crystal, case, theory, ¹⁷O quadrupolar coupling constant CQ [MHz], Voronoi spin population of the atom [electrons]
baddeleyite-type HfO2, "substitutional C impurity at the O site next to an O vacancy, charge -1, spin 1/2, on the O site with 4 Hf at a mean 2.20 Å and the O site with 3 Hf at a mean 2.08 Å, about C1 symmetry, nucleus: O with 4 Hf at 2.10 to 2.26 Å, 2.1 Å from the atom with the most spin", r2SCAN on HSE06 geometries, -0.79, 0.013